r²SCAN with HSE06 band edges gives NbLuO4 in No. 13 (remark: only lower bounds) a p-type doping limit above the VBM of 1.22 eV.
r²SCAN+rVV10 with HSE06 band edges gives RbI3 in No. 62 (remark: only lower bounds) a p-type doping limit above the VBM of 0.06 eV.
r²SCAN+rVV10 with HSE06 band edges predicts that BeCdTe2 in No. 122 has a p-type doping limit above the VBM of -0.61 eV and an n-type doping limit below the CBM of 0.87 eV.
r²SCAN with HSE06 band edges predicts that β-ZnC2O4 (remark: only lower bounds) has a p-type doping limit above the VBM of 1.65 eV and an n-type doping limit below the CBM of 1.33 eV.
r²SCAN with HSE06 band edges predicts that Cu3PSe4 in I-42m has a p-type doping limit above the VBM of -1.01 eV and an n-type doping limit below the CBM of 0.50 eV.
r²SCAN with HSE06 band edges predicts that rutile MgF2 (remark: only lower bounds) has a p-type doping limit above the VBM of -0.33 eV.
r²SCAN+rVV10 with HSE06 band edges gives BiTlTe2 in No. 166 a p-type doping limit above the VBM of -0.22 eV and an n-type doping limit below the CBM of -0.02 eV.
r²SCAN with HSE06 band edges gives LiSr2CN2Br3 in No. 227 (remark: only lower bounds) a p-type doping limit above the VBM of 2.79 eV and an n-type doping limit below the CBM of 0.84 eV.
r²SCAN+rVV10 with HSE06 band edges gives wurtzite MgTe in No. 186 a p-type doping limit above the VBM of 0.22 eV and an n-type doping limit below the CBM of 0.03 eV.
r²SCAN with HSE06 band edges gives CaMgB14 in Imma a p-type doping limit above the VBM of -0.19 eV and an n-type doping limit below the CBM of 0.36 eV.
r²SCAN with HSE06 band edges predicts that SrHfO3 in Pnma has a p-type doping limit above the VBM of 0.97 eV and an n-type doping limit below the CBM of 0.08 eV.
r²SCAN+rVV10 with HSE06 band edges predicts that ZnMgSe2 in No. 156 has a p-type doping limit above the VBM of 0.07 eV and an n-type doping limit below the CBM of -0.24 eV.
r²SCAN+rVV10 with HSE06 band edges predicts that InAlSb2 in R3m has a p-type doping limit above the VBM of -0.67 eV and an n-type doping limit below the CBM of -0.10 eV.
r²SCAN with HSE06 band edges gives Nb3LiO8 in No. 63 a p-type doping limit above the VBM of 2.25 eV.
r²SCAN+rVV10 with HSE06 band edges gives La3CuSnSe7 in P63 a p-type doping limit above the VBM of 0.04 eV and an n-type doping limit below the CBM of 0.48 eV.
r²SCAN with HSE06 band edges predicts that MgSeO4 in Cmcm (remark: only lower bounds) has a p-type doping limit above the VBM of 1.25 eV and an n-type doping limit below the CBM of 1.21 eV.
r²SCAN with HSE06 band edges predicts that Sr3GeO5 in No. 130 has a p-type doping limit above the VBM of 0.85 eV and an n-type doping limit below the CBM of 0.74 eV.
r²SCAN+rVV10 with HSE06 band edges gives Tb2SiCl2 in No. 164 a p-type doping limit above the VBM of 0.30 eV and an n-type doping limit below the CBM of -1.46 eV.
r²SCAN with HSE06 band edges gives Sn2Ag3Si3P6 in No. 217 a p-type doping limit above the VBM of -1.06 eV and an n-type doping limit below the CBM of 0.34 eV.
r²SCAN with HSE06 band edges gives Al4GaP5 in No. 44 a p-type doping limit above the VBM of -0.15 eV and an n-type doping limit below the CBM of -0.71 eV.
r²SCAN with HSE06 band edges gives Au2MgF8 in No. 14 (remark: only lower bounds) a p-type doping limit above the VBM of -0.25 eV.
r²SCAN with HSE06 band edges predicts that Al2Ag2TeS3 in No. 5 has a p-type doping limit above the VBM of 0.29 eV and an n-type doping limit below the CBM of 0.95 eV.
r²SCAN with HSE06 band edges gives YF3 in No. 176 (remark: only lower bounds) a p-type doping limit above the VBM of 0.79 eV and an n-type doping limit below the CBM of 1.06 eV.
r²SCAN+rVV10 with HSE06 band edges predicts that Sn2CdBeAs4 in No. 82 has a p-type doping limit above the VBM of -0.08 eV and an n-type doping limit below the CBM of -0.16 eV.
r²SCAN+rVV10 with HSE06 band edges gives In2AgAsS2 in No. 119 a p-type doping limit above the VBM of 0.51 eV and an n-type doping limit below the CBM of -0.57 eV.
r²SCAN+rVV10 with HSE06 band edges predicts that ZnCd4Se5 in No. 160 has a p-type doping limit above the VBM of -0.26 eV and an n-type doping limit below the CBM of -0.66 eV.
r²SCAN with HSE06 band edges gives CaSiB2O6 in No. 148 (remark: only lower bounds) a p-type doping limit above the VBM of 1.40 eV and an n-type doping limit below the CBM of 1.79 eV.
r²SCAN+rVV10 with HSE06 band edges predicts that HgMg2Te3 in No. 9 has a p-type doping limit above the VBM of 0.27 eV and an n-type doping limit below the CBM of 0.29 eV.
r²SCAN with HSE06 band edges predicts that chalcopyrite-type CuPN2 has a p-type doping limit above the VBM of -1.39 eV and an n-type doping limit below the CBM of 2.33 eV.
r²SCAN with HSE06 band edges predicts that AlAgSeS in No. 9 has a p-type doping limit above the VBM of 0.02 eV and an n-type doping limit below the CBM of 0.96 eV.
r²SCAN with HSE06 band edges gives spinel Sn3N4 a p-type doping limit above the VBM of 0.53 eV and an n-type doping limit below the CBM of -1.97 eV.
r²SCAN+rVV10 with HSE06 band edges predicts that WO8P2 in No. 12 (remark: only lower bounds) has a p-type doping limit above the VBM of 1.24 eV and an n-type doping limit below the CBM of -1.48 eV.